Calculations on CaCdF4(100) [Pmmn] (5.8 Å film) with PBE0@PBE yield a computed band-gap energy of 6.50 eV.